First-principles data

InGaZnO₄ with an amorphous structure, O atom (bonded to 1 In, 1 Ga and 2 Zn at 1.87 to 2.27 Å), defect-free, melt-quenched sample 7 by DFT-r2SCAN (remark: such values missed their lab check; a learned potential made the glass) → C_Q (e²qQ/h) of ¹⁷O 3.18 MHz, EFG tensor asymmetry 0.48